Simulation summary

Cu2O(100) with 5.6 bridging OH per nm² (a model of copper's native oxide), H2O adsorbed on a full inhibitor layer of 3-hexyne (bound by hexyne + H* → C6H11*; 2.8 per nm²), 1.43 nm² cell
functional: r2SCAN+rVV10
remark: this method missed its lab check on layers' densities and losses
energy change on adsorption of the intact molecule (negative if bound): -0.58 eV

single Ag atom on unsupported pristine trigonal-prismatic (1H) monolayer MoS2 at 6% equibiaxial tensile strain, at the site where it adsorbs
functional: r2SCAN+rVV10
remark: the spin state depends on the k-mesh
atomic moment of silver by Hirshfeld analysis: 0.00 μB
M_tot: 1 μB

substitutional B at the Ti site 5.1 Å below the Si/Ti-terminated Ti5Si3(0001) surface, B moves off-site on relaxation
functional: BEEF-vdW on rescaled rev-vdW-DF2 geometries
remark: the same calculation in rev-vdW-DF2 missed its lab check on pure metals
ΔE_sub (B from BH3(g) − 3/2 H2(g), Ti to Ti(s)): 2.32 eV

aqueous conversion of [MoO3(H3SiO4)2(H2O)]²⁻ (distorted octahedral, singlet, ligand bound by 2 O, protonated at O ×6) to [MoO2(H3SiO4)2(OH)2]²⁻ (octahedral, singlet, ligand bound by 2 O, protonated at O ×6), balanced by liquid water; ligand, in any protonation state: silicate
functional: PBE0-D3(BJ)/SMD//B3LYP-D4 with no outer waters
remark: not checked against measurements
standard Gibbs energy change at 25 °C: 11.2 kJ mol⁻¹

excess K atom in non-crystalline Zn2SiO4, net charge +1, mean of per-cell minimum-energy sites
functional: r2SCAN
remark: this method missed its lab check; a learned potential made the glass
separation of the potassium atom from its closest neighbor: 2.51 Å

C54 titanium disilicide [Fddd, orthorhombic], As substituting for Si neighboring a Si vacancy defect, lowest-energy structure on the migration pathway
functional: RPBE
remark: a rival form or path lies close; not checked against measurements
relaxation volume ΔV_rel: 1.3 Å3

hydrogen substituting for oxygen (H_O) in a-InGaZnO4 at a low density of 4.75 g/cm³, over 23 sampled electron-trap-capable sites, E_C − E_F = 0 eV
functional: HSE06 (relaxed in HSE06)
remark: a learned potential made the glass; not checked against measurements
percentage of sites whose stable charge state is +1: 78 %
percentage of sites whose stable charge state is -1: 17 %
percentage of sites whose stable charge state is 0: 4 %

Si(111) covered by 1 ML H (one per top Si atom), etch step (*Si)SiH2Cl + HF(g) → *SiH + SiH2ClF(g) (HF breaking the last Si-Si back bond), periodic surface cell, 1.15 nm² in area
functional: rev-vdW-DF2//r2SCAN+rVV10
remark: not checked against measurements
adsorption energy of the unreacted molecule (negative = exothermic): -0.23 eV
reaction energy from the separated reactants to the separated products: -0.99 eV
final-state energy before desorption, relative to the separated reactants: -1.16 eV
desorption energy (E_des) of the gas-phase product: 0.17 eV

the reaction Ta(NH3)F2* → TaF2* + NH3* on N-terminated ε-TaN(10-11)
functional: r2SCAN+rVV10//rev-vdW-DF2
remark: the same calculation in rev-vdW-DF2 missed its lab check; the barrier may be too low, as DFT didn't follow the whole path
activation barrier relative to the adsorbed reactant: 0.42 eV

MeOH adsorbed on bare Ge(100), with buckled dimers (p(2×2)), not dissociated, surface concentration 0.78E14 cm-2
functional: rev-vdW-DF2//r2SCAN+rVV10
remark: the same calculation in r2SCAN+rVV10 missed its lab check
adsorption energy (negative if bound): -0.68 eV

the gas-phase dissociative electron attachment e⁻ + Nb(NtBu)H3 → NbH3 + NtBu⁻
functional: B2GP-PLYP-D3(BJ)//ωB97X-D3(BJ)
remark: not checked against measurements; a structure keeps a stray imaginary mode
thermochemical threshold E_th(0 K): 6.16 eV

non-crystalline In–Ga–Zn oxide with [In]:[Ga]:[Zn] = 4:2:3, O atom (bonded to 2 In, 1 Ga and 1 Zn; 2.93 Å from the defect) at an O vacancy holding two H (charge 0; as two H on metals; the missing O was bonded to 3 In; nearest metals In at 1.9 Å, In at 2.2 Å, In at 2.3 Å, Zn at 2.9 Å and Zn at 3.2 Å)
functional: r2SCAN
remark: such values missed their lab check; a learned potential made the glass
nuclear quadrupole coupling constant C_Q of ¹⁷O: 2.54 MHz
EFG asymmetry parameter η: 0.76

gas-phase electron–CuCl(PF3) collision process yielding the Cu(PF3)⁺ fragment ion, a neutral Cl atom and 2 free electrons
functional: PBE0-D3(BJ)//ωB97X-D3(BJ)
remark: not checked against measurements
thermochemical threshold E_th(0 K): 11.40 eV

4H-SiC [P63mc], C on Si's site next to a vacancy of Si, 4H polytype, charge -1, spin 3/2, on the hexagonal site of Si and the quasi-cubic site of Si, about Cs symmetry, nucleus: C with 3 Si at 1.82 to 1.84 Å, 3.41 Å from the atom with the most spin, mean of 2 alike
functional: HSE06
smallest-magnitude principal value of the ¹³C hyperfine tensor: 25.9 MHz
intermediate-magnitude principal value of the ¹³C hyperfine tensor: 26.1 MHz
A(¹³C) principal value (largest in magnitude): 75.2 MHz
core contribution to A_iso(¹³C): -18.8 MHz

Mo(110) with half a monolayer of O adsorbed at three-fold hollows in a (2×1) pattern, surface Mo atom (bonded to O and 10 Mo, and to C of the adsorbate; 1.1 Å below the adsorbate-free surface's top heavy atom; one of 2 alike) beside reacted AlMe2Cl (split into CH3AlCl (on Mo and O) and CH3 (on Mo)), coverage = 0.89/nm2
functional: r2SCAN ΔSCF on r2SCAN+rVV10 geometries
remark: its lab check passed, but had no case like this; other products may be lower
Mo 3d5/2 XPS peak position on a Fermi-referenced binding-energy scale calibrated with one measured line: 227.98 eV
ΔBE(Mo 3d5/2) vs. the substrate peak: 0.09 eV
Mo 3d5/2 core-level shift excluding final-state screening, relative to the same line of the substrate: 0.28 eV
Mo 3d5/2 core-level shift from the substrate line (final-state part only): -0.19 eV

splitting of chemisorbed SiBr3 into adsorbed SiBr2 and a bromine adatom on Si-terminated Mo3Si(110)
functional: rev-vdW-DF2
remark: not checked against measurements
reaction energy with each species adsorbed separately: 0.01 eV

amorphous In-Ga-Zn oxide (In:Ga:Zn = 2:1:1), Zn atom (with a share of the trapped electrons; neighbours O at 1.92, 2.00 and 2.18 Å; nearest metal Ga at 2.34 Å; 4.05 Å from the defect) at interstitial H (charge -1; as a hydroxyl; nearest metals Ga at 2.4 Å, In at 2.7 Å, In at 2.7 Å, In at 2.8 Å and In at 2.8 Å)
functional: r2SCAN
remark: not checked against measurements; a learned potential made the glass; metals trap two of the electrons, and in HSE06 such forms are almost never as stable as charge +1; without the cell's charged background, about 0.2 eV higher per unit of positive charge; with the core hole its sign may differ
ΔE_B(Zn 1s, initial state) with respect to the pristine-film Zn average: 0.52 eV
initial-state Zn 1s core-level binding energy shift relative to the same atom in the defect-free structure: 0.57 eV

amorphous In-Zn mixed oxide with a molar In-to-Zn ratio of 1:3, Zn atom (bonded to 4 O; 3.78 Å from the defect) at interstitial H (charge -1; as H on metal; nearest metals Zn at 1.7 Å, Zn at 1.7 Å, Zn at 2.6 Å, Zn at 2.6 Å and Zn at 2.7 Å)
functional: LAK on r2SCAN geometries
remark: such values missed their lab check; a learned potential made the glass; usually not the lowest form at this charge
QCC C_Q for Zn-67: 15.8 MHz

CH3 on S's site in free-standing monolayer 2H-WS2
functional: r2SCAN+rVV10
remark: the same atoms are lower as another defect; a lower bound, as the guest's own compounds aren't counted; not checked against measurements
charge-neutral formation energy, W-rich limit, C from graphite, H from the H2 molecule: 2.04 eV
charge-neutral formation energy, S-rich limit, C from graphite, H from the H2 molecule: 3.31 eV

Si2N2O (amorphous), reaction Si-N + HF → Si-F + H-N of one molecule with one Si-N bond, at one 1.75 Å bond picked as typical, with the attacked Si bonded to 2 O and 2 N, and the leaving N to 3 Si at angles of 131° and 132° to the bond, with the molecule beside it, before it reacts
functional: r2SCAN+rVV10
remark: a learned potential made the glass
QTAIM charge of the attacked Si center: 3.18 e
Bader charge q(N) of the leaving atom: -2.27 e
Bader charge of the molecule-derived F: -0.81 e
transferred-H Bader charge: 0.76 e

(O2)_i in amorphous In–Ga–Zn–O (In:Ga:Zn = 1:3:2), adjacent to a void, where the charge 0 state is a triplet O2 molecule with no metal bound to either O
functional: DD-PBE0
remark: a learned potential made the glass; not checked against measurements, and a related check on crystals missed; one site in one model
effective U of the defect: -0.06 eV

gaseous B(NH2), name: amidoboron
functional: B2GP-PLYP-D3(BJ)//ωB97X-D3(BJ)
remark: not checked against measurements
adiabatic ionisation potential (AIP): 8.84 eV

otherwise clean Ge(001)-2×1, with one Sb atom as the first atom's partner in its dimer, reaction H* + H* → H2(g) (recombinative desorption) at neighbouring atoms of two dimers in one row (Ge-H and Ge-H), 2.56 nm² cell
functional: HSE06-D3(BJ)//r2SCAN+rVV10
remark: r2SCAN+rVV10 missed its lab check on barriers
forward activation energy: 1.70 eV
reverse barrier height with respect to the products in their adsorbed state: 0.50 eV

amorphous SiO2 with a surface OH concentration of 4.1 × 10¹⁴ cm⁻², etch step (*O)SiF3 + HBr(g) → *OH + SiBrF3(g) (HBr breaking the last Si-O back bond; once the site has reacted with 2 HF), at the silicon atom originally bound to fluorine at 1.56, 1.57 and 1.57 Å and to oxygen at 1.60 Å, with the 1.60 Å bond being cleaved, 1.45 nm² slab model
functional: RPBE//r2SCAN+rVV10
remark: r2SCAN+rVV10 missed its lab check on barriers; a lower path may exist; one patch of a glass that a learned potential made; one site of one small amorphous model; the surface is metastable, as it has a lower form
energy barrier from the adsorbed reactants to the transition state: 1.22 eV
transition-state energy relative to the separated reactants: 1.22 eV
energy barrier for the back reaction from the adsorbed product complex: 1.04 eV

shorted MIM structure with rhodium-terminated RhAl(001) plates and a (001)-oriented P4mm PbTiO3 insulator, 16 cation planes thick, ending in TiO2 below and PbO above, CsCl-type RhAl strained to fit the film, abrupt single-domain model, polarized toward the top interface, planes counted from the interface that the polarization points away from
functional: r2SCAN+rVV10
remark: not checked against measurements; the electrode is strained by up to 7.8%
average cation Bader charge in cation layer 1: 2.22 e
average cation Bader charge in cation layer 2: 1.43 e
average cation Bader charge in cation layer 3: 2.29 e
average cation Bader charge in cation layer 4: 1.43 e
average cation Bader charge in cation layer 5: 2.29 e
average cation Bader charge in cation layer 6: 1.43 e

hydroxylated m-HfO2(-111) slab with 2.3 singly coordinated and 2.3 bridge-bonded OH groups per nm² of surface, O atom (in C9H17HfN2O3; bonded to O and C; one of 2 alike) of the adsorbed product of the step O-Hf(C5H5)(NMe2)2* + O3 → O-Hf(NMe2)2(C5H5O3)* (earlier: HfCp(NMe2)3 binds at O-H and loses NMe2 as HNMe2), coverage = 0.76/nm2
functional: r2SCAN+rVV10
remark: the product may have lower forms
d(O–O): 1.44 Å
internuclear distance of the oxygen-carbon bond: 1.44 Å
vertical position with respect to the top non-H surface atom prior to adsorption: 4.3 Å

T2-phase Ta5GeB2, r2SCAN-relaxed structure
functional: LAK + Boltzmann transport with a constant mean free path
remark: the same calculation in r2SCAN missed its lab check
ordinary low-field Hall coefficient R_H for B ∥ a at 295 K (negative for electrons): 4.51 ×10⁻¹⁰ m³/C
low-field ordinary Hall coefficient R_H at 295 K for B ∥ c: 4.51 ×10⁻¹⁰ m³/C
ordinary ⟨R_H⟩ (295 K, B → 0, orientation average): 4.51 ×10⁻¹⁰ m³/C

Rh2Si [Pnma, orthorhombic], off-center O on the Si site
functional: LAK + defect scattering theory
remark: not checked against measurements
direction-averaged residual resistivity per atomic percent in the dilute limit: 67.7 μΩ cm per at.%

reaction B(NCO)3(g) + e⁻ → B(NCO)2(g) + NCO⁺(g) + 2e⁻
functional: ωB97M-V//ωB97X-D3(BJ)
remark: not checked against measurements
thermochemical threshold E_th(0 K): 17.37 eV

reaction IrCp(CO)2(g) + 4 AlH(CH3)2(g) → IrAl(s) + AlCp(g) + 2 Al(CH3)3(g) + 2 CO(g) + H2(g) + 2 CH4(g)
functional: ωB97M(2) with measured sublimation enthalpies and rev-vdW-DF2's formation energy of the solid
remark: the same calculation in ωB97M-V missed its lab check
reaction enthalpy at 298 K: -2.50 eV

a-Si3N4 with 4.3 NH2/nm² and 4.3 NH/nm², reaction N-H* + Mo(NtBu)2(NMe2)2 → N-Mo(NtBu)2(NMe2)* + HNMe2 (Mo(NtBu)2(NMe2)2 = bis(tert-butylimido)bis(dimethylamido)molybdenum) at a full inhibitor layer of acetylacetone (enol) (bound by Hacac + NH2* → C5H7O2* + NH3; 3.4 per nm²), less one molecule per cell,, 1.16 nm² surface unit cell, gas-phase pressure of 10 Pa
functional: transition-state theory on ωB97M-V//r2SCAN+rVV10
remark: not checked against measurements; from a constrained structure, not a true saddle; its edge-sharing tetrahedra may be unusually reactive; one patch of a glass that a learned potential made; the slab has a lower form; with estimated vibrations
log10 of the backward rate constant (s⁻¹) at 250 °C: 7.6
log10 of the reactive sticking probability at 250 °C: -31.5

a 5-layer stack of GaSe in AbbA BccB AbbA BccB AbbA stacking, sites lettered from the bottom, anions in capitals
functional: rev-vdW-DF2
remark: not checked against measurements
interlayer distance between the facing atomic planes of layers 1 and 2 from the bottom: 3.219 Å
interlayer distance between the facing atomic planes of layers 2 and 3 from the bottom: 3.214 Å
interlayer distance between the facing atomic planes of layers 3 and 4 from the bottom: 3.214 Å
interlayer distance between the facing atomic planes of layers 4 and 5 from the bottom: 3.219 Å